First-principles data

tetragonal Mn2Sb (space group P4/nmm), +3% uniaxial strain along [001], other dimensions held by GGA-PBEsol => N(E) within ~0.4 eV of EF 0.868 states/eV per atom, highest spin magnetic moment among all atomic sites 3.313 Bohr magnetons [experimental value: unstrained Mn2Sb (P4/nmm): ordered moment 3.9 μB (for Mn, site II, neutron diffraction)]